initially bare Ir(100), after adsorbing 10.2 F per nm², reaction F(g) → F(surface), 1.18 nm² cell / r²SCAN+rVV10 (remark: this method missed its lab check) / mean reaction energy (from zero up to this coverage): -3.71 eV
rutile SnO2 (space group P42/mnm), vacancy of Sn, net spin 0 μB at charge 0 and 1 μB at charge -1, in a metastable form at charge 0 / r2SCAN meta-GGA (remark: the same atoms are lower as another defect; a lower electronic state was found; one vibration describes it poorly; such barriers missed their lab check, and real ones can be far lower) / classical capture barrier from the configuration-coordinate curves (hole capture at charge -1): 0.07 eV
amorphous Ga-Zn oxide (Ga:Zn = 1:2), O atom (bonded to 3 Zn; 3.69 Å from the defect) at interstitial H (charge -1; as a hydroxyl; nearest metals Zn at 2.5 Å, Ga at 2.5 Å, Zn at 2.6 Å, Zn at 2.7 Å and Zn at 3.0 Å) / r2SCAN meta-GGA (remark: such values missed their lab check; a learned potential made the glass; metals trap two of the electrons, and in HSE06 such forms are almost never as stable as charge +1; includes a lasting rearrangement of the glass) / quadrupole coupling C_Q of ¹⁷O: 5.06 MHz / field-gradient asymmetry η: 0.18
Mo/o-Hf₀.₅Zr₀.₅O₂/Mo stack in short circuit ((001)-oriented Pca2_1 film, (110)-oriented metal), 8 cation planes thick, ordered alloy, bcc Mo strained to fit the film, single domain, polarization counted from cubic fluorite, with In in place of all the outermost cations and 1/2 O removed for each outermost cation at its top interface, polarized away from the top interface / LDA on r²SCAN+rVV10 geometries (remark: not checked against measurements; an interface reacted) / shift of the top interface's electron barrier from the stoichiometric interface's: 1.62 eV
rutile titanium(IV) oxide, Cr_Ti defect, charge 0, spin 1, about C2 symmetry, nucleus: Ti with 6 O at 1.92 to 2.05 Å, 3.52 Å from the atom with the most spin, mean of 4 alike / HSE06 hybrid DFT / net spin on the atom (in its Voronoi cell): 0.007 electrons / net d spin on the atom (in its PAW sphere): 0.007 electrons
clean silver (111) surface, ordered monolayer of the phosphonic acid C6H2F5O3P (R-PO(OH)2 → RPO3H* + ½ H2, R = pentafluorophenyl), 3.97 molecules per nm², 2 per cell / optB88-vdW on rev-vdW-DF2 geometries (remark: not checked against measurements; noisy by about 0.05 eV) / work function of the uncoated surface: 4.81 eV
CdSe (cadmium(II) selenide) (space group F4̄3m), (111) surface plane, 21.2 Å slab, with a stepped cut in a cell of 8.67 × 8.67 Å at 60° / r2SCAN meta-GGA (remark: may depend on the slab's thickness; on a k-mesh that may miss the band edges) / calculated band gap of the slab (with its surface states): 0.81 eV
[Ta(C₆H₄O₂)₂(OH)₂]- (solvent: water), distorted octahedral, singlet, ligand bound by 4 phenolic O; ligand, in any protonation state: catecholate / ωB97M-V/SMD//B3LYP-D4 with no outer waters / lowest Wiberg bond order from Ta to the ligand's phenolic O: 0.64 / highest Wiberg bond order from Ta to the ligand's phenolic O: 0.66 / Wiberg bond order from Ta to hydroxide: 0.88